[r2SCAN+rVV10] AgCuAs₂Se₄ [Fmm2, #42]: density of states at the Fermi energy = 0.19 per eV per atom
[r²SCAN] Sc₃Rh₂Ga₄ [C2/m, #12]: density of states at the Fermi energy = 0.50 per eV per atom
[r²SCAN] Y8SiSe3S4 [R-3m]: density of states at the Fermi energy = 0.38 per eV per atom
[r²SCAN] Ta₃VCr₈ [P3m1, #156]: density of states at the Fermi energy = 0.83 per eV per atom
[r²SCAN] La2Ir4InSn3 [P-4m2]: density of states at the Fermi energy = 0.66 per eV per atom
[r²SCAN] BaLaGe₂ [Cmcm, #63]: density of states at the Fermi energy = 0.25 per eV per atom
[r²SCAN] La₂Pd₄AuSn₃ [P4̄m2, #115]: density of states at the Fermi energy = 0.60 per eV per atom
[r²SCAN] Ca₆Au₅P [Immm, #71]: density of states at the Fermi energy = 0.41 per eV per atom
[r2SCAN+U] LaCu₃Mn₄O₁₂ [Im3̄, #204]: density of states at the Fermi energy = 0.15 per eV per atom
[r²SCAN] TiTaNbPd [F4̄3m, #216]: density of states at the Fermi energy = 0.48 per eV per atom
[r²SCAN] Y₁₀Sn₄C₃ [I4/mmm, #139]: density of states at the Fermi energy = 0.37 per eV per atom
[r²SCAN] La₂Ag₂GeSi [P3m1, #156]: density of states at the Fermi energy = 0.11 per eV per atom